{"formula": "Ga3AsSe3 (010) surface", "sg": "Cm", "xc": "r²SCAN+rVV10", "surface energy γ [J/m²]": 0.59}
{"formula": "Se4N4", "sg": "C2/c", "case": "(11-2) surface", "xc": "r²SCAN+rVV10", "surface energy γ [J/m²]": 0.22}
{"formula": "Mo5N3", "sg": "P63/mmc", "case": "(10-18) surface", "xc": "r²SCAN", "surface energy γ [J/m²]": 2.63}
{"formula": "diyttrium carbide electride (0001) surface", "xc": "r²SCAN+rVV10", "surface energy γ [J/m²]": 0.97}
{"formula": "CdTe3", "sg": "P-3m1", "case": "(10-11) surface", "xc": "r²SCAN+D4", "remark": "perhaps lowered by a distortion", "surface energy γ [J/m²]": 0.06}
{"formula": "Ba2YF7 (20-1) surface", "sg": "C2/c", "xc": "r²SCAN", "surface energy γ [J/m²]": 0.60}
{"formula": "olivine-type beryllium aluminate (201) surface", "xc": "r²SCAN", "surface energy γ [J/m²]": 2.04}
{"formula": "BiAl2S4 (110) surface", "sg": "P4/nnc", "xc": "r²SCAN", "surface energy γ [J/m²]": 0.35}
{"formula": "TaWMoAl", "sg": "Pmmm", "case": "(111) surface", "xc": "r²SCAN", "surface energy γ [J/m²]": 3.01}
{"formula": "Y3Ni8Ge8 (001) surface", "sg": "I4/mmm", "case": "no spin", "xc": "r²SCAN", "surface energy γ [J/m²]": 1.46}
{"formula": "Rb5Gd2Sc3O10 (10-1) surface", "sg": "C2/m", "xc": "r²SCAN+rVV10", "surface energy γ [J/m²]": 0.65}
{"formula": "LaPaC2", "sg": "R-3m", "case": "(10-17) surface", "xc": "r²SCAN+rVV10", "surface energy γ [J/m²]": 1.26}
{"formula": "PaTaC2 (103) surface", "sg": "Pnma", "xc": "r²SCAN", "surface energy γ [J/m²]": 2.65}
{"formula": "Y2Pt4GaPb (11-20) surface", "sg": "P-3m1", "xc": "PBEsol", "surface energy γ [J/m²]": 1.23}
{"formula": "NbNi4As2 (201) surface", "sg": "P42/mnm", "case": "no spin", "xc": "r²SCAN", "surface energy γ [J/m²]": 1.62}
{"formula": "Ti4F15", "sg": "P21", "case": "(001) surface", "xc": "r²SCAN+U+rVV10", "surface energy γ [J/m²]": 0.20}